Simulation summary

We ran DFT-r2SCAN on Nb2Mo3N5 (P-6m2) and found that its lattice constant a is 2.906 Å, its c-axis length is 14.23 Å, its D_calc is 8.673 g/cc and its nearest-neighbor distance averaged over all atoms is 2.192 Å.